Calculated properties

Formula & Space group & Case & Method & Remark & Result \\
\hline
Al$_3$PtCo$_2$Zr$_3$ & P$\bar{6}$2m & - & HISS+SOC & doubtful: it relaxed to a cell whose proportions differ from the given one's by over 8% & density of states within about 0.4 eV of the Fermi level 0.181 states/eV per atom \\
Rb2ZrBr6 & I4/m & neutral Br vacancy (5-fold site), 36-atom cell & r2SCAN & - & calculated widest gap near the Fermi level 2.947 eV; calculated gap between filled and empty levels 0.000 eV \\
ScYRb$_2$S$_4$(11$\bar{2}$0) slab & P$\bar{3}$m1 & 3.9 Å thick film & LDA & - & electron affinity 2.7 eV \\
CaCuIn & P31m & neutral Cu vacancy (next to 3 Ca and 6 In), 27-atom cell, from the pure elements & HSE06 & doubtful: it includes the strain energy of another functional's geometry & formation energy 0.4 eV \\
SnNi$_2$Nb & - & thin (110)-oriented layer, ~11 Å thick & BEEF-vdW & - & density of states within about 0.2 eV of the Fermi level 0.579 states/eV per atom \\
PdZrWSe6 & - & sheet & HSE06 & doubtful & work function 5.7 eV \\
ordered ZnS$_{0.625}$Te$_{0.375}$ & Cm & neutral tellurium-site vacancy (VTe) (site 2 of 3), simulation box of 32 atoms & WC & - & calculated widest gap near the Fermi level 0.900 eV; calculated gap between filled and empty levels 0.900 eV \\
ordered Cd$_{0.5}$Zn$_{0.5}$S(100) slab & P$\bar{4}$m2 & 17.7 Å thick film & r2SCAN & - & ionization energy 6.2 eV \\
K2ZnSi2O6 & C2221 & Br substituting for O (site 1 of 4), 1 in 24 & rMS-RPBEl & - & calculated widest gap near the Fermi level 4.200 eV; calculated gap between filled and empty levels 0.000 eV \\
Co$_6$Ir$_5$NiW$_4$ & Cmc2$_1$ & dopants on mutually distant sites & r2SCAN & - & density of states within about 0.4 eV of the Fermi level 0.549 states/eV per atom; spin polarisation near the Fermi level 9.51 %; net spin moment of the cell 12.67 μB; largest spin moment on one atom 1.467 μB; interaction energy of the pair (negative for attraction) -0.061 eV \\
Al$_4$Pt$_3$IrCa$_2$ & C222 & aluminum-site gallium (GaAl) (site 1 of 3), 1 of 12 replaced & MACE-MPA-0 (machine-learned potential) & - & substitution energy 0.4 eV \\
L10 AuCu & P4/mmm & Pt substituting for Au, 1 in 16 & TASK & - & density of states within about 0.4 eV of the Fermi level 0.245 states/eV per atom \\